Relaxed structures from a DFT study of an O vacancy near the interface of Hf0.5Zr0.5O2/SiO2 on Si(001)

They can include metastable forms and reference structures, such as a clean host or a free molecule. Learned potentials proposed many of the starting structures, and made any amorphous part.

A periodic cell (H4Hf17O129Si122Zr16, charge +2), relaxed in r2SCAN:
288
Lattice="10.8885 0 0 0 10.8885 0 1.0861 -0.355 38.0228" pbc="T T T"
O 2.812 2.745 0.129
O 8.273 8.126 0.194
Si 4 3.858 0.293
Si 9.427 9.27 0.281
Si 1.561 1.735 0.413
Si 1.971 7.052 0.395
Si 4.059 9.396 0.43
Si 7.174 6.969 0.505
Si 7.479 1.801 0.575
Si 9.141 3.585 0.609
Si 2.783 0.061 1.627
Si 0.199 8.146 1.56
Si 8.441 0.024 1.729
Si 5.633 2.779 1.657
Si 2.99 5.465 1.734
Si 5.589 8.193 1.744
Si 0.061 2.766 1.849
Si 8.27 5.389 1.814
Si 4.221 1.39 2.991
Si 9.734 6.804 3.019
Si 1.477 9.545 3.013
Si 1.509 4.166 3.079
Si 4.292 6.816 3.142
Si 6.98 9.579 3.056
Si 9.734 1.31 3.206
Si 6.875 4.111 3.168
Si 5.573 0.036 4.399
Si 2.873 2.751 4.392
Si 2.856 8.204 4.402
Si 8.345 8.177 4.388
Si 0.199 -0.039 4.511
Si 8.292 2.718 4.457
Si 0.161 5.498 4.458
Si 5.587 5.474 4.547
Si 1.543 1.392 5.808
Si 6.916 1.378 5.802
Si 4.189 4.095 5.823
Si 9.669 4.11 5.796
Si 1.504 6.865 5.801
Si 6.987 6.851 5.822
Si 9.669 9.517 5.816
Si 4.219 9.562 5.784
Si 8.293 0.015 7.139
Si 2.882 0.039 7.186
Si 5.565 2.739 7.169
Si 11.034 2.747 7.155
Si 2.845 5.491 7.152
Si 8.315 5.465 7.184
Si 5.591 8.209 7.159
Si 11.022 8.177 7.188
Si 9.644 1.383 8.504
Si 1.488 4.145 8.512
Si 6.927 4.094 8.53
Si 4.218 6.832 8.515
Si 1.491 9.558 8.527
Si 6.948 9.572 8.531
Si 4.234 1.398 8.568
Si 9.647 6.837 8.558
Si 5.612 0.034 9.917
Si 10.973 0.006 9.869
Si 8.271 2.716 9.894
Si 2.866 2.815 9.874
Si 5.572 5.468 9.883
Si 10.998 5.468 9.891
Si 2.867 8.203 9.88
Si 8.28 8.214 9.917
Si 1.462 1.421 11.121
Si 9.614 4.101 11.229
Si 1.448 6.874 11.216
Si 4.264 9.54 11.248
Si 6.952 1.366 11.343
Si 4.226 4.153 11.301
Si 6.894 6.846 11.254
Si 9.605 9.585 11.32
Si 2.883 0.122 12.422
Si 10.956 2.676 12.52
Si 8.292 5.523 12.583
Si 2.808 5.559 12.578
Si 11.01 8.233 12.628
Si 5.586 2.755 12.679
Si 5.573 8.16 12.708
Si 8.234 -0.027 12.806
Si 1.454 4.074 13.758
Si 1.534 9.717 13.787
Si 4.214 1.325 13.949
Si 7.032 4.097 13.992
Si 9.655 6.849 13.988
Si 3.95 7.026 14.044
Si 9.676 1.364 14.066
Si 6.897 9.441 14.25
Si 2.599 2.56 15.085
Si 10.894 5.242 15.119
O 4.563 6.025 15.226
Si 3.128 8.891 15.249
Si 0.494 0.293 15.258
Si 8.676 3.061 15.312
Si 5.002 10.43 15.295
Si 6.028 5.474 15.588
Si 8.167 7.808 15.573
O 1.525 1.49 15.716
O 9.805 4.165 15.788
O 7.043 6.665 16.022
H 0.807 5.899 16.177
O 3.166 3.353 16.42
H 5.253 -0.006 16.697
O 7.959 2.554 16.708
O 2.403 8.725 16.744
O 11.144 10.365 16.666
O 8.906 8.126 17.021
Si 1.26 9.497 17.614
Si 5.433 4.51 17.722
Si 2.698 3.5 17.961
O 1.214 4.142 18.125
O 10.116 6.011 18.087
Si 7.977 2.93 18.277
Si 9.81 7.6 18.268
O 11.205 8.41 18.36
O 6.724 4.02 18.518
O 4.018 4.417 18.484
O 2.844 2.094 18.714
O 9.434 3.524 18.66
Si 10.655 4.626 18.74
O 2.029 10.434 18.697
O 7.483 1.66 19.114
Si 2.188 0.892 19.585
O 9.002 7.802 19.693
O 0.695 1.424 19.962
O 6.792 10.125 20.079
Si 7.631 0.619 20.349
O 10.9 4.884 20.308
O 9.245 0.38 20.457
O 3.058 0.641 20.918
Si 10.512 1.121 21.108
O 7.939 4.357 21.326
Si 9.246 8.041 21.273
Hf 6.066 8.789 21.341
O 5.241 4.152 21.384
O 6.482 6.624 21.363
O 3.234 5.789 21.632
O 10.395 9.029 21.642
Si 6.552 5.04 21.719
O 7.199 1.24 21.763
O 4.201 8.238 21.803
Zr 9.884 4.541 21.913
O 10.173 2.479 21.996
O 9.388 6.645 22.137
O 2.828 3.157 22.186
Si 3.84 4.389 22.155
O 1.6 7.754 22.159
O 7.916 8.598 22.157
O 11.164 0.334 22.375
Si 3.066 7.228 22.352
O 5.475 10.287 22.619
Hf 3.253 1.085 22.841
Zr 0.762 9.272 23.17
O 11.404 4.852 23.269
O 2.68 10.006 23.339
O 6.538 5.105 23.421
Hf 6.634 0.861 23.621
O 4.983 1.982 23.622
Zr 7.775 6.895 23.555
O 3.891 4.649 23.805
O 1.704 1.819 23.856
Hf 10.546 1.561 24.018
O 3.43 7.238 24.027
O 5.938 7.67 24.012
O 8.512 2.002 24.076
O 8.918 5.01 24.073
Zr 4.498 9.264 24.187
Hf 1.955 3.821 24.275
O 0.744 7.83 24.729
O 10.702 10.627 24.797
Hf 5.092 5.942 24.91
Zr 10.577 6.039 24.889
O 8.966 7.625 24.922
O 6.353 10.125 24.943
Zr 7.663 3.626 25.026
O 3.842 0.37 25.169
O 11.074 3.116 25.33
O 6.666 1.657 25.632
O 1.536 5.479 25.592
O 5.732 4.071 25.692
Zr 4.675 2.237 25.967
O 2.821 3.043 25.977
O 6.922 6.208 26.093
Hf 2.276 7.349 26.065
O 3.809 8.775 26.097
O 3.951 6.059 26.503
O 9.907 6.009 26.735
O 8.712 9.756 26.659
Zr 6.871 10.602 26.848
O 1.552 0.798 26.913
O 8.098 3.714 26.922
Hf 8.409 7.618 26.921
Hf 10.612 10.463 26.866
O 1.337 9.113 26.951
Zr 3.094 10.463 27.005
O 10.028 1.491 27.114
Hf 1.003 2.727 27.245
O 4.861 0.72 27.457
O 6.602 8.701 27.62
Zr 6.573 4.888 27.8
O 5.093 3.361 28.057
O 2.049 6.911 28.111
O 9.994 7.909 28.208
O 7.422 1.078 28.268
O 10.47 3.931 28.295
O 2.369 3.725 28.401
Hf 8.958 2.496 28.483
Zr 3.393 5.471 28.543
O 8.035 6.153 28.537
Hf 9.983 5.838 28.902
O 5.304 6.279 28.857
O 10.686 10.336 28.938
O 2.829 9.715 28.988
Zr 0.889 8.507 29.098
Zr 5.731 1.798 29.269
O 0.966 1.863 29.411
O 7.328 3.469 29.427
Hf 5.836 8.238 29.466
O 5.537 10.411 29.74
O 3.821 1.481 29.926
O 11.192 6.871 30.201
Hf 2.415 2.912 30.304
O 9.318 1.903 30.364
O 3.077 5.032 30.434
O 7.426 8.103 30.468
Hf 3.733 10.343 30.608
Zr 10.94 0.481 30.693
O 9.561 4.709 30.804
O 4.464 8.41 30.939
O 0.899 9.345 31.003
O 5.85 2.569 31.295
Zr 7.936 3.263 31.493
O 2.031 0.862 31.655
O 1.072 3.715 31.665
Si 10.599 4.513 32.028
Si 7.75 8.374 32.034
O 3.487 3.312 32.195
O 7.108 4.967 32.151
O 2.434 7.199 32.332
O 9.213 7.813 32.285
Hf 11.201 7.851 32.278
O 7.517 9.936 32.343
O 9.907 0.133 32.386
Si 4.865 2.591 32.604
Zr 2.55 5.165 32.568
O 7.783 1.687 32.67
O 11.251 5.803 32.734
O 3.265 9.823 32.739
O 4.346 1.075 32.932
O 6.532 7.599 32.874
Si 8.414 0.242 33.003
O 4.76 5.938 33.041
Si 2.815 0.466 33.058
O 9.777 3.583 33.111
Hf 4.095 7.936 33.056
Si 6.406 5.942 33.202
O 5.464 3.32 33.929
O 11.205 8.733 34.033
O 1.976 0.765 34.365
O 2.463 5.212 34.512
O 8.23 0.059 34.615
O 7.207 5.816 34.606
Si 9.997 3.424 34.789
O 3.432 7.62 34.893
O 11.524 2.865 35.106
O 8.794 2.493 35.287
O 9.656 4.899 35.339
O 9.271 7.455 35.323
O 3.496 2.538 35.382
Si 1.971 1.942 35.505
Si 5.119 2.806 35.467
Si 2.455 6.468 35.546
Si 10.755 8.146 35.469
Si 7.809 1.242 35.64
O 6.2 1.578 35.603
Si 8.508 6.045 35.571
O 11.834 6.989 35.805
O 5.426 3.815 36.706
O 10.798 9.226 36.703
O 1.859 1.263 36.968
O 2.87 5.897 37.002
O 8.166 0.796 37.136
O 7.885 5.973 37.064
H 5.79 9.617 37.241
H 10.7 3.641 37.291
O 4.054 7.913 37.971

A periodic cell (H4Hf17O129Si122Zr16, charge +2), relaxed in HSE06:
288
Lattice="10.8885 0 0 0 10.8885 0 1.0861 -0.355 38.0228" pbc="T T T"
O 2.872 2.745 0.143
O 8.338 8.133 0.212
Si 4.051 3.867 0.29
Si 9.484 9.282 0.283
Si 1.619 1.743 0.425
Si 2.033 7.077 0.392
Si 4.127 9.414 0.437
Si 7.23 6.986 0.515
Si 7.533 1.818 0.587
Si 9.201 3.597 0.626
Si 2.855 0.079 1.636
Si 0.269 8.174 1.563
Si 8.509 0.041 1.73
Si 5.696 2.807 1.665
Si 3.057 5.485 1.728
Si 8.339 5.409 1.82
Si 5.66 8.22 1.754
Si 0.131 2.787 1.859
Si 4.296 1.411 2.996
Si 9.812 6.825 3.018
Si 1.554 9.565 3.018
Si 1.586 4.187 3.083
Si 4.368 6.832 3.139
Si 7.058 9.601 3.063
Si 9.81 1.325 3.205
Si 6.949 4.134 3.171
Si 5.66 0.065 4.4
Si 8.377 2.744 4.45
Si 2.959 2.778 4.396
Si 2.943 8.226 4.398
Si 8.433 8.203 4.388
Si 0.287 -0.012 4.512
Si 0.246 5.526 4.458
Si 5.675 5.506 4.548
Si 1.636 1.416 5.809
Si 7.01 1.407 5.798
Si 4.284 4.127 5.821
Si 9.759 4.132 5.791
Si 1.597 6.891 5.799
Si 7.085 6.877 5.823
Si 9.763 9.541 5.813
Si 4.312 9.585 5.779
Si 8.397 0.05 7.128
Si 2.943 5.523 7.149
Si 2.984 0.065 7.181
Si 0.244 2.778 7.151
Si 5.675 2.783 7.16
Si 8.425 5.497 7.184
Si 0.239 8.211 7.184
Si 5.692 8.239 7.154
Si 4.343 1.441 8.542
Si 9.753 1.41 8.499
Si 7.041 4.131 8.531
Si 1.59 4.176 8.507
Si 4.32 6.865 8.511
Si 1.599 9.585 8.529
Si 7.059 9.605 8.513
Si 9.774 6.864 8.556
Si 11.091 0.042 9.869
Si 5.737 0.096 9.876
Si 2.973 2.844 9.855
Si 8.408 2.763 9.89
Si 5.676 5.503 9.876
Si 11.137 5.51 9.906
Si 2.978 8.237 9.886
Si 8.406 8.251 9.889
Si 1.584 1.459 11.124
Si 9.759 4.142 11.239
Si 7.021 6.89 11.213
Si 4.385 9.62 11.196
Si 7.082 1.409 11.312
Si 4.329 4.168 11.284
Si 1.6 6.892 11.261
Si 9.739 9.601 11.306
Si 2.998 0.156 12.425
Si 11.125 2.732 12.544
Si 8.388 5.545 12.548
Si 5.714 2.795 12.638
Si 2.985 5.58 12.636
Si 5.72 8.278 12.604
Si 11.133 8.251 12.642
Si 8.387 0.031 12.755
Si 1.69 9.721 13.801
Si 4.371 1.35 13.937
Si 1.601 4.129 13.857
Si 9.81 1.417 14.038
Si 7.044 4.217 13.963
Si 9.735 6.865 13.97
Si 4.272 7.047 13.996
Si 7.029 9.528 14.167
Si 2.771 2.552 15.121
Si 8.659 3.065 15.233
Si 10.906 5.234 15.152
Si 5.849 5.853 15.198
Si 3.3 8.852 15.245
Si 0.633 0.32 15.254
Si 5.14 10.441 15.27
Si 8.201 7.873 15.483
O 1.675 1.516 15.75
O 9.797 4.145 15.768
O 7.011 6.799 15.848
H 0.772 5.879 16.25
O 7.898 2.367 16.521
O 4.943 5.349 16.496
O 11.272 10.363 16.64
H 5.418 0.001 16.666
O 3.343 3.227 16.673
O 2.517 8.696 16.718
O 8.88 8.177 16.96
Si 4.65 4.162 17.489
Si 1.317 9.401 17.57
Si 7.546 2.805 18.031
O 6.047 3.54 17.97
O 0.812 3.884 17.992
O 9.963 5.989 18.003
Si 2.335 3.383 18.122
Si 9.76 7.588 18.189
O 11.213 8.294 18.216
O 8.869 3.655 18.494
O 3.515 4.413 18.647
Si 10.258 4.519 18.599
O 2.559 1.96 18.771
O 2.006 10.261 18.764
O 7.262 1.579 19.02
O 8.987 7.82 19.626
Si 2.01 0.716 19.656
O 11.376 1.172 19.975
O 6.587 10.098 20.055
O 10.59 4.665 20.165
Si 7.401 0.609 20.308
O 9.003 0.348 20.487
O 2.884 0.569 20.988
Si 10.298 1.026 21.14
Si 9.166 8.001 21.221
O 7.793 4.307 21.348
Hf 5.941 8.749 21.326
O 5.109 4.128 21.392
O 6.371 6.585 21.383
O 10.314 8.963 21.644
O 6.954 1.255 21.707
Si 6.418 5.002 21.731
O 3.103 5.762 21.654
O 4.09 8.204 21.816
Zr 9.74 4.477 21.879
O 10.043 2.425 21.983
O 9.272 6.587 22.059
O 7.821 8.549 22.083
O 2.718 3.131 22.219
Si 3.719 4.369 22.172
O 1.493 7.726 22.193
O 10.921 0.263 22.43
Si 2.956 7.202 22.37
O 5.383 10.232 22.633
Hf 3.129 1.046 22.897
O 11.252 4.793 23.243
Zr 11.535 9.236 23.192
O 6.419 5.084 23.43
O 2.561 9.96 23.368
Zr 7.67 6.858 23.487
Hf 6.514 0.846 23.599
O 4.864 1.957 23.647
O 1.555 1.784 23.833
O 3.778 4.636 23.816
Hf 10.414 1.531 24.043
O 3.338 7.221 24.04
O 5.855 7.639 24.02
O 8.38 1.986 24.051
O 8.79 4.989 24.056
Zr 4.405 9.226 24.191
Hf 1.829 3.796 24.267
O 11.502 7.803 24.735
O 10.611 10.607 24.831
Hf 4.997 5.917 24.925
Zr 10.457 6.007 24.862
O 8.838 7.57 24.881
Zr 7.543 3.605 25.029
O 6.231 10.121 24.952
O 3.727 0.347 25.156
O 10.98 3.089 25.342
O 1.419 5.464 25.545
O 6.563 1.644 25.616
O 5.628 4.042 25.691
Zr 4.581 2.208 25.953
O 2.723 3.004 25.955
O 6.802 6.175 26.139
Hf 2.168 7.323 26.057
O 3.703 8.755 26.087
O 3.829 6.035 26.502
O 8.617 9.734 26.643
O 9.806 5.991 26.708
Zr 6.784 10.584 26.838
O 1.471 0.767 26.932
O 7.997 3.692 26.91
Hf 8.321 7.589 26.897
Hf 10.522 10.433 26.882
O 1.255 9.094 26.953
Zr 3.006 10.437 27
O 9.954 1.465 27.121
Hf 0.932 2.699 27.252
O 4.769 0.706 27.434
O 6.526 8.694 27.614
Zr 6.501 4.871 27.82
O 5.035 3.346 28.075
O 1.954 6.885 28.103
O 7.33 1.068 28.247
O 9.93 7.891 28.172
O 10.388 3.913 28.281
O 2.302 3.723 28.393
Hf 8.876 2.479 28.472
Zr 3.313 5.471 28.54
O 7.967 6.14 28.538
O 5.224 6.267 28.845
Hf 9.917 5.83 28.882
O 2.761 9.69 28.973
O 10.616 10.313 28.952
Zr 11.703 8.494 29.087
Zr 5.663 1.784 29.261
O 0.918 1.854 29.425
O 7.272 3.456 29.432
Hf 5.789 8.232 29.467
O 5.461 10.393 29.714
O 3.77 1.468 29.929
O 11.113 6.876 30.183
O 9.259 1.878 30.343
Hf 2.372 2.912 30.302
O 3.008 5.024 30.424
O 7.382 8.132 30.469
Hf 3.662 10.326 30.593
Zr 10.893 0.469 30.685
O 9.534 4.675 30.815
O 4.419 8.407 30.934
O 11.751 9.333 30.984
O 5.826 2.533 31.293
Zr 7.901 3.246 31.488
O 1.986 0.842 31.661
O 1.055 3.703 31.683
Si 10.577 4.496 32.035
Si 7.728 8.384 32.031
O 3.478 3.325 32.176
O 7.091 4.94 32.176
O 2.418 7.181 32.331
O 9.191 7.827 32.272
Hf 11.177 7.842 32.271
O 9.879 0.131 32.374
O 7.493 9.939 32.368
Si 4.838 2.579 32.599
Zr 2.526 5.159 32.571
O 7.779 1.692 32.675
O 11.237 5.795 32.711
O 3.238 9.818 32.731
O 4.302 1.075 32.929
O 6.52 7.592 32.865
Si 8.398 0.246 33.012
Hf 4.081 7.928 33.048
Si 2.782 0.456 33.059
O 9.783 3.576 33.137
O 4.758 5.94 33.053
Si 6.403 5.939 33.214
O 5.447 3.293 33.924
O 11.198 8.716 34.028
O 1.968 0.765 34.378
O 2.457 5.232 34.507
O 8.236 0.069 34.625
O 7.215 5.835 34.614
Si 10.007 3.424 34.808
O 3.43 7.635 34.886
O 11.532 2.861 35.136
O 8.81 2.491 35.305
O 9.286 7.454 35.335
O 3.504 2.53 35.395
O 9.655 4.896 35.356
Si 1.981 1.934 35.524
Si 5.126 2.795 35.469
Si 2.466 6.482 35.545
Si 10.768 8.146 35.474
O 6.215 1.577 35.612
Si 8.517 6.051 35.583
Si 7.823 1.246 35.658
O 11.847 6.995 35.814
O 5.449 3.811 36.698
O 10.828 9.231 36.7
O 1.901 1.26 36.989
O 2.905 5.933 37
O 7.91 5.996 37.081
O 8.187 0.817 37.156
H 5.855 9.633 37.248
H 10.752 3.655 37.308
O 4.126 7.93 37.98

A periodic cell (H4Hf17O129Si122Zr16), relaxed in HSE06:
288
Lattice="10.8885 0 0 0 10.8885 0 1.0861 -0.355 38.0228" pbc="T T T"
O 2.873 2.72 0.174
O 8.342 8.109 0.232
Si 4.047 3.848 0.302
Si 9.481 9.266 0.277
Si 1.611 1.726 0.435
Si 2.028 7.06 0.385
Si 7.221 6.972 0.518
Si 4.129 9.395 0.46
Si 7.525 1.801 0.591
Si 9.196 3.576 0.643
Si 0.266 8.153 1.563
Si 8.504 0.019 1.731
Si 2.847 0.057 1.651
Si 5.692 2.785 1.681
Si 3.047 5.465 1.731
Si 8.327 5.389 1.829
Si 5.658 8.194 1.776
Si 0.124 2.762 1.877
Si 4.294 1.385 3.01
Si 9.81 6.8 3.022
Si 1.55 9.534 3.03
Si 1.585 4.161 3.092
Si 7.061 9.576 3.075
Si 9.805 1.294 3.217
Si 6.946 4.107 3.19
Si 4.363 6.8 3.154
Si 5.658 0.034 4.413
Si 2.955 2.749 4.408
Si 2.939 8.193 4.415
Si 8.434 8.173 4.399
Si 8.376 2.711 4.467
Si 0.242 5.495 4.465
Si 0.28 10.842 4.526
Si 5.668 5.471 4.57
Si 1.634 1.381 5.821
Si 7.01 1.369 5.816
Si 4.277 4.086 5.843
Si 9.762 4.098 5.804
Si 1.596 6.85 5.814
Si 7.088 6.845 5.837
Si 4.315 9.549 5.794
Si 9.762 9.504 5.833
Si 2.985 0.029 7.193
Si 8.392 0.006 7.152
Si 0.246 2.741 7.167
Si 5.669 2.735 7.178
Si 2.938 5.482 7.175
Si 8.427 5.459 7.198
Si 0.238 8.166 7.201
Si 5.695 8.203 7.173
Si 9.749 1.374 8.512
Si 1.591 4.127 8.538
Si 7.034 4.093 8.536
Si 4.329 6.82 8.529
Si 1.607 9.537 8.534
Si 7.059 9.559 8.55
Si 4.349 1.385 8.571
Si 9.779 6.816 8.582
Si 5.731 0.035 9.927
Si 11.095 -0.006 9.86
Si 8.386 2.723 9.894
Si 2.994 2.801 9.881
Si 5.684 5.458 9.901
Si 11.133 5.457 9.943
Si 2.993 8.194 9.897
Si 8.401 8.186 9.923
Si 1.6 1.392 11.11
Si 7.066 1.387 11.34
Si 4.359 4.123 11.324
Si 9.712 4.097 11.256
Si 1.638 6.837 11.268
Si 7.022 6.823 11.272
Si 4.395 9.534 11.259
Si 9.747 9.555 11.3
Si 3.01 0.105 12.441
Si 11.108 2.67 12.477
Si 8.355 5.47 12.643
Si 11.158 8.201 12.611
Si 8.379 -0.015 12.732
Si 5.722 2.762 12.725
Si 3.021 5.537 12.669
Si 5.721 8.172 12.704
Si 1.581 4.054 13.755
Si 1.712 9.637 13.79
Si 4.318 1.331 13.972
Si 9.831 1.347 13.974
Si 9.781 6.835 13.95
Si 7.024 4.157 14.145
Si 4.308 6.911 14.162
Si 7.055 9.504 14.185
Si 2.684 2.55 15.129
Si 10.98 5.203 15.095
Si 0.616 0.224 15.211
Si 8.77 2.99 15.237
Si 3.328 8.797 15.255
Si 5.145 10.418 15.268
Si 5.899 5.809 15.525
Si 8.319 7.889 15.479
O 1.618 1.433 15.665
O 9.888 4.109 15.701
O 7.141 6.82 15.798
H 0.879 5.831 16.177
O 3.149 3.373 16.458
O 8.249 2.218 16.581
O 11.259 10.279 16.605
H 5.422 -0.043 16.669
O 2.55 8.686 16.725
O 5.296 5.615 17.042
O 9.011 8.133 16.956
Si 1.348 9.397 17.57
Si 2.702 3.437 18.014
O 6.681 3.729 17.972
O 10.111 5.944 18.017
Si 7.978 2.772 18.074
O 1.194 4.07 18.141
Si 9.864 7.536 18.206
O 11.297 8.28 18.265
Si 5.479 4.737 18.41
O 9.375 3.471 18.548
O 2.72 1.948 18.615
O 3.946 4.224 18.724
Si 10.611 4.544 18.687
O 2.032 10.302 18.72
O 7.477 1.586 19.027
Si 2.102 0.802 19.551
O 9.05 7.771 19.615
O 0.586 1.28 19.907
O 6.643 10.125 19.972
Si 7.537 0.573 20.273
O 10.777 4.804 20.262
O 9.133 0.261 20.425
Si 6.291 5.166 20.635
O 2.955 0.625 20.902
O 7.774 4.612 21.031
Si 10.388 1.039 21.052
O 6.258 6.699 21.224
Si 9.174 8.001 21.215
Hf 5.942 8.824 21.267
O 5.252 4.195 21.476
O 10.299 8.986 21.65
O 7.096 1.203 21.681
O 3.216 5.787 21.696
Zr 9.672 4.473 21.799
O 9.998 2.419 21.879
O 4.098 8.272 21.907
O 7.79 8.531 21.992
O 9.307 6.597 22.062
O 2.824 3.178 22.207
Si 3.861 4.4 22.228
O 1.511 7.724 22.17
O 11.029 0.307 22.35
Si 2.976 7.216 22.395
O 5.394 10.278 22.595
Hf 3.119 1.075 22.815
O 11.235 4.788 23.163
Zr 0.661 9.258 23.152
Zr 7.526 6.621 23.264
O 2.561 9.993 23.306
Hf 6.553 0.859 23.56
O 4.873 1.956 23.598
O 1.558 1.847 23.755
O 6.424 5.032 23.843
O 3.804 4.629 23.883
O 8.81 4.864 23.906
Hf 10.407 1.576 23.955
O 8.38 1.993 24.03
O 5.833 7.6 23.991
O 3.297 7.232 24.066
Zr 4.404 9.213 24.128
Hf 1.811 3.853 24.204
Zr 10.373 6.037 24.725
O 11.408 7.851 24.697
O 10.599 -0.223 24.773
O 8.629 7.41 24.762
O 6.202 10.159 24.925
Zr 7.474 3.629 25.043
Hf 5.005 5.947 25.015
O 3.681 0.358 25.1
O 10.966 3.079 25.296
O 1.334 5.505 25.464
O 6.544 1.694 25.559
Zr 4.508 2.215 25.767
O 2.675 3.032 25.933
O 5.556 4.043 25.957
Hf 2.105 7.331 26.038
O 3.668 8.783 26.044
O 6.643 6.301 26.363
O 3.714 6.055 26.54
O 8.595 9.752 26.544
O 9.737 6.013 26.608
Zr 6.802 -0.242 26.793
Hf 8.265 7.58 26.792
Hf 10.502 10.452 26.822
O 1.437 0.788 26.908
O 7.952 3.763 26.943
O 1.24 9.134 26.909
Zr 2.997 10.477 26.946
O 9.913 1.476 27.116
Hf 0.901 2.727 27.195
O 4.679 0.895 27.384
O 6.498 8.819 27.614
Zr 6.462 4.934 27.925
O 1.855 6.882 28.083
O 9.938 7.923 28.064
O 7.245 1.151 28.218
O 10.357 3.939 28.24
Hf 8.843 2.523 28.439
O 2.216 3.776 28.378
O 4.887 3.661 28.487
Zr 3.318 5.489 28.539
O 7.994 6.186 28.571
Hf 9.928 5.884 28.785
O 5.173 6.412 28.893
O 2.747 9.708 28.928
O 10.586 10.336 28.915
Zr 11.678 8.524 29.032
Zr 5.582 1.89 29.257
O 0.893 1.877 29.429
Hf 5.757 8.34 29.45
O 7.269 3.479 29.464
O 5.379 10.472 29.693
O 3.714 1.509 29.955
O 11.03 6.95 30.171
O 9.227 1.877 30.32
Hf 2.337 2.973 30.269
O 2.881 5.104 30.43
O 7.357 8.222 30.457
Zr 10.861 0.497 30.641
Hf 3.581 10.364 30.574
O 9.531 4.659 30.821
O 11.771 9.368 30.948
O 4.403 8.486 30.962
O 5.829 2.514 31.321
Zr 7.901 3.261 31.471
O 1.949 0.861 31.675
O 1.047 3.698 31.723
Si 10.571 4.508 32.037
Si 7.705 8.433 32.017
O 3.496 3.393 32.135
O 7.076 4.954 32.181
Hf 11.153 7.876 32.214
O 2.396 7.223 32.331
O 9.168 7.881 32.27
O 9.873 0.131 32.36
O 7.463 9.98 32.393
Zr 2.506 5.195 32.544
Si 4.817 2.611 32.597
O 7.807 1.733 32.709
O 11.225 5.828 32.682
O 3.21 9.854 32.76
O 6.513 7.62 32.854
Si 8.403 0.272 33.01
O 4.249 1.134 32.977
O 4.745 5.978 33.047
Hf 4.059 7.97 33.027
Si 2.742 0.487 33.065
O 9.79 3.608 33.171
Si 6.39 5.971 33.197
O 5.42 3.321 33.936
O 11.185 8.715 34.013
O 1.931 0.793 34.395
O 2.441 5.249 34.5
O 8.257 0.092 34.632
O 7.2 5.865 34.609
Si 10.002 3.451 34.826
O 3.421 7.659 34.891
O 11.523 2.89 35.184
O 8.811 2.517 35.346
O 9.271 7.471 35.348
O 3.492 2.54 35.433
O 9.64 4.918 35.388
Si 1.966 1.95 35.541
Si 5.116 2.803 35.468
Si 2.46 6.499 35.528
Si 10.762 8.151 35.455
O 6.215 1.591 35.61
Si 8.496 6.071 35.58
Si 7.825 1.263 35.656
O 11.841 7.009 35.827
O 5.443 3.801 36.718
O 10.813 9.229 36.701
O 1.891 1.259 37.006
O 2.9 5.938 36.989
O 7.883 6.011 37.082
O 8.168 0.817 37.16
H 10.756 3.643 37.333
H 5.868 9.616 37.277
O 4.133 7.912 38
